We ran MACE-MPA-0 (machine-learned potential) on BiIn4Sb3 in P-43m, No. 215 (uniaxial [001] strain of +0.8%) and found that its E_strained − E_unstrained is 0.184 meV atom⁻¹ and its uniaxial normal stress (compression negative) is 0.203 GPa.
We ran DFT-LDA on Al5As7Ga2 in R3m, No. 160 and found that its computed minimum vertical band gap is 1.181 eV.
We ran r2SCAN+rVV10 on D022 NbNi3 (uniaxial [001] strain of -1%) and found that its electronic density of states near the Fermi level (within about 0.2 eV) is 0.395 states/eV per atom, its Fermi velocity averaged over the Fermi surface is 4.238 10⁵ m/s, its E_strained − E_unstrained is 0.843 meV atom⁻¹ and its uniaxial normal stress (compression negative) is -2.174 GPa.
We ran r2SCAN meta-GGA on GaSbO4 in P21/c and found that its mean distance between the gallium site and the 6 closest atoms is 1.991 Å.